Calculated properties

Calculations on an ordered monolayer of the carboxylic acid C9H18O2 (R-COOH → RCOO* + H*, R = octyl, H* on a surface anion) on bare tetragonal SrTiO3(001), SrO-ended (3.3 molecules per nm², 1 per cell) with rev-vdW-DF2 (remark: this kind of calculation missed its lab check) yield a SAM thickness (uncoated surface's top atom to molecules' top atom, H atoms excluded) of 8.0 angstrom. With rev-vdW-DF2, we obtain for an ordered monolayer of the phosphonic acid C7H9O3P (R-PO(OH)2 → RPO3H* + H*, R = benzyl, H* on a surface anion) on bare GaN(10-10) (4.06 molecules per nm², 2 per cell) (remark: this kind of calculation missed its lab check; protons moved, so the layer isn't quite the equation's product) a SAM thickness (uncoated surface's top atom to molecules' top atom, H atoms excluded) of 7.7 angstrom. With rev-vdW-DF2, we obtain for an ordered monolayer of the phosphonic acid C7H9O3P (R-PO(OH)2 → RPO3H* + ½ H2, R = benzyl) on bare TiN(100) surface (3.74 molecules per nm², 1 per cell) (remark: this kind of calculation missed its lab check) a SAM thickness (uncoated surface's top atom to molecules' top atom, H atoms excluded) of 7.3 angstrom. With rev-vdW-DF2, we obtain for an ordered monolayer of the carboxylic acid C7HF5O2 (R-COOH → RCOO* + H*, R = pentafluorophenyl, H* on a surface anion) on bare wurtzite ZnO(10-10) (2.39 molecules per nm², 2 per cell) (remark: this kind of calculation missed its lab check) a SAM thickness (uncoated surface's top atom to molecules' top atom, H atoms excluded) of 5.0 angstrom. With rev-vdW-DF2, we obtain for an ordered monolayer of the alkene C14H28 (C-H* + R-CH=CH2 → C-CH2CH2R*, R = dodecyl) on H-passivated diamond(111) surface, with every outermost C atom capped by one H (5.21 molecules per nm², 2 per cell) (remark: this kind of calculation missed its lab check) a SAM thickness (uncoated surface's top atom to molecules' top atom, H atoms excluded) of 17.0 angstrom. With rev-vdW-DF2, we obtain for an ordered monolayer of the carboxylic acid C9H18O2 (R-COOH → RCOO* + ½ H2, R = octyl) on unmodified aluminum (111) (4.84 molecules per nm², 1 per cell) (remark: this kind of calculation missed its lab check) a SAM thickness (uncoated surface's top atom to molecules' top atom, H atoms excluded) of 11.1 angstrom. With rev-vdW-DF2, we obtain for an ordered monolayer of the phosphonic acid C10H6F17O3P (R-PO(OH)2 → RPO3* + H2, R = 1H,1H,2H,2H-perfluorodecyl) on bare Au(111) (3.43 molecules per nm², 1 per cell) (remark: this kind of calculation missed its lab check; without the herringbone reconstruction) a SAM thickness (uncoated surface's top atom to molecules' top atom, H atoms excluded) of 15.1 angstrom. Calculations on an ordered monolayer of the carboxylic acid C5H10O2 (R-COOH → RCOO* + ½ H2, R = butyl) on clean β-Mo2N (001) surface (5.54 molecules per nm², 1 per cell) with rev-vdW-DF2 (remark: this kind of calculation missed its lab check; r2SCAN+rVV10's magnetism here may be an artefact) yield a SAM thickness (uncoated surface's top atom to molecules' top atom, H atoms excluded) of 7.1 angstrom. Calculations on an ordered monolayer of the carboxylic acid C13H23F3O2 (R-COOH → RCOO* + H*, R = 12,12,12-trifluorododecyl, H* on a surface anion) on clean rutile TiO2(110) (3.49 molecules per nm², 2 per cell) with rev-vdW-DF2 (remark: this kind of calculation missed its lab check; sensitive to the slab's thickness) yield a SAM thickness (uncoated surface's top atom to molecules' top atom, H atoms excluded) of 12.8 angstrom. With rev-vdW-DF2, we obtain for an ordered monolayer of the thiol C6H5F9S (R-SH → RS* + ½ H2, R = 1H,1H,2H,2H-perfluorohexyl) on bare Ru(0001) (2.27 molecules per nm², 1 per cell) (remark: this kind of calculation missed its lab check) a SAM thickness (uncoated surface's top atom to molecules' top atom, H atoms excluded) of 7.8 angstrom. With rev-vdW-DF2, we obtain for an ordered monolayer of the carboxylic acid C13H23F3O2 (R-COOH → RCOO* + H*, R = 12,12,12-trifluorododecyl, H* on a surface anion) on pristine m-ZrO2(-111) (2.25 molecules per nm², 1 per cell) (remark: this kind of calculation missed its lab check) a SAM thickness (uncoated surface's top atom to molecules' top atom, H atoms excluded) of 8.9 angstrom. With rev-vdW-DF2, we obtain for an ordered monolayer of the phosphonic acid C8H19O3P (R-PO(OH)2 → RPO3H* + H*, R = octyl, H* on a surface anion) on bare RuO2(110) surface (5.1 molecules per nm², 2 per cell) (remark: this kind of calculation missed its lab check; r2SCAN+rVV10's magnetism here may be an artefact; not every molecule is bonded to the surface; protons moved, so the layer isn't quite the equation's product; without spin, though the layer may be magnetic) a SAM thickness (uncoated surface's top atom to molecules' top atom, H atoms excluded) of 12.0 angstrom.